- Ba<sub>4</sub>IrIn (space group C2/c): r2SCAN magnetisation μ<sub>0M</sub> 0.003 T, DOS spin polarization at E<sub>F</sub> 34 %
- SrCa<sub>7</sub>Mn<sub>6</sub>Fe<sub>2</sub>O<sub>24</sub> (space group Amm2): r²SCAN+U magnetisation μ<sub>0M</sub> 0.39 T, DOS spin polarization at E<sub>F</sub> 100 %
- Am3SbTe2 (space group Immm): r²SCAN+rVV10 magnetisation μ<sub>0M</sub> 1.19 T, DOS spin polarization at E<sub>F</sub> 100 %
- TlCu(SO<sub>4</sub>)(OH) (space group P2<sub>1</sub>/m): r²SCAN+U+rVV10 magnetisation μ<sub>0M</sub> 0.10 T
- NiPtCu<sub>3</sub> (space group Pnma): r2SCAN magnetisation μ<sub>0M</sub> 0.10 T, DOS spin polarization at E<sub>F</sub> -46 %
- Sc<sub>6</sub>GaAs<sub>2</sub> (space group P-62m): r2SCAN magnetisation μ<sub>0M</sub> 0.38 T, DOS spin polarization at E<sub>F</sub> -56 %
- Li4Co2OF7 (space group Pc): r²SCAN+U magnetisation μ<sub>0M</sub> 0.081 T
- TiNiGa (space group P-62m): r2SCAN magnetisation μ<sub>0M</sub> 0.10 T, DOS spin polarization at E<sub>F</sub> 55 %